Q: What does LDA give for rutile TiO2 with 3 substitutional B_Ti and 1 interstitial B in 12 formula units (lowest-energy arrangement identified, zero stress, space group P1, ideal rutile cell setting with a ≤ b) (remark: the same calculation in r2SCAN+rVV10 missed its lab check; the rutile cell is partly reconstructed; the rutile cell can't hold a distortion that may lower it; the cell is polar, so this may be a frozen ferroelectric's response; undoped rutile TiO2 comes out much too soft)?
A: The frequency of the soft mode polarized along a is 124 cm⁻¹, the soft phonon frequency for polarization along b is 140 cm⁻¹, the soft-mode wavenumber along c is 327 cm⁻¹, the relative weight of the soft mode in the phonon part of the permittivity (E ∥ a) is 0.26, the soft-mode fraction of the ionic dielectric tensor component ε_ion,bb is 0.20 and the fraction of the c-axis ionic permittivity due to the soft mode is 0.13.

Task: estimate the LDA result for Ba-substituted Ruddlesden-Popper Sr4Ti3O10 (1 Ba on Sr sites per 2 f.u.) (stress-free, space group Amm2, the ideal Ruddlesden-Popper cell's axes a ≤ b) (remark: the same calculation in r2SCAN+rVV10 missed its lab check).
Answer: frequency of the soft mode polarized along a 73 cm⁻¹, soft phonon frequency for polarization along b 73 cm⁻¹, soft-mode wavenumber along c 186 cm⁻¹, relative weight of the soft mode in the phonon part of the permittivity (E ∥ a) 0.17, soft-mode fraction of the ionic dielectric tensor component ε_ion,bb 0.17 and fraction of the c-axis ionic permittivity due to the soft mode 0.23